TiH(CH₃)Cl₂ adsorbate on Al₃Ti(110), Al-terminated / rev-vdW-DF2 / maximum C–H bond distance in the adsorbate: 1.12 Å / maximum Ti–Cl bond distance in the adsorbate: 2.45 Å / titanium–hydrogen bond length in the adsorbate: 1.86 Å
Al(CH₃CH(CH₂)CH₃)2Cl/RhAl(110) (Al/Rh termination) / rev-vdW-DF2 (remark: an adsorbate has partly split) / maximum C–H bond distance in the adsorbate: 1.16 Å / aluminum–chlorine bond length in the adsorbate: 2.71 Å
C₂H₆ adsorbate on the Co/Si-terminated CoSi₂(110) facet / rev-vdW-DF2 / maximum C–H bond distance in the adsorbate: 1.12 Å / r(C–C) within the adsorbate: 1.52 Å
CH₃CHOH adsorbed on Rh(111) with a precoverage of 9.9 CO nm⁻², lateral cell area: 1.01 nm² / rev-vdW-DF2 (remark: includes a transfer of charge that depends on the cell, and is probably overstated) / maximum C–H bond distance in the adsorbate: 1.11 Å / r(C–C) within the adsorbate: 1.46 Å / carbon–oxygen bond length in the adsorbate: 1.26 Å / oxygen–hydrogen bond length in the adsorbate: 1.04 Å
Ta(CH₂)(CH₃) adsorbate on TaSi₂(101̄2), Si-terminated / rev-vdW-DF2 / maximum C–H bond distance in the adsorbate: 1.12 Å
MoO₂(CH₃)I adsorbed on the Mo (321) facet / rev-vdW-DF2 (remark: some starts fell apart, so it may be short-lived) / maximum C–H bond distance in the adsorbate: 1.14 Å / molybdenum–iodine bond length in the adsorbate: 3.11 Å / maximum Mo–O bond distance in the adsorbate: 2.12 Å
CH₃Cl* on the Si-terminated hexagonal MoSi₂(101̄1) surface / rev-vdW-DF2 / maximum C–H bond distance in the adsorbate: 1.10 Å / carbon–chlorine bond length in the adsorbate: 1.80 Å